Crystal & System & Theory & Remark & Intensity-weighted band center in the harmonic approximation [cm^-1] & Harmonic wavenumber after deuteration (H → D) [cm^-1] \\
\hline
α-cristobalite SiO2(101) with 4.9 single silanols per nm² & band of the Si-O stretch of OH bonded to Si (mixed with the bend of OH bonded to Si; motion of the slab's own bonds; 6 modes per cell) at the reacting site before the step O-H* + SiMe3(NMe2) → O-SiMe3* + HNMe2, 1.6 nm² cell & r2SCAN+rVV10 & such values missed their lab check in r2SCAN+rVV10 & 916 & 879 \\